transition-state theory on HSE06-D3(BJ)//r2SCAN+rVV10 (no better than guessing on published processes) gives the initial uptake of MoOCl4 with no inhibitor on Si(100)-(2×1), with one NH2 and one H on each dimer, and every NH2 on the same side of the row versus amorphous SiO2 with 4.1 OH per nm² (precursor at 10 Pa) (remark: r2SCAN+rVV10 missed its lab check on sticking probabilities; first steps on ideal surfaces, not a film's selectivity; one patch of a glass that a learned potential made; the slab has a lower form; this approach missed its lab check on selectivity) a log₁₀(r_A/r_B) with A = nitrided Si and B = SiO2 at 250 °C of 1.1, a log₁₀(r_A/r_B) with A = nitrided Si and B = SiO2 at 400 °C of 1.9 and a log₁₀(r_A/r_B) with A = nitrided Si and B = SiO2 at 550 °C of 2.4.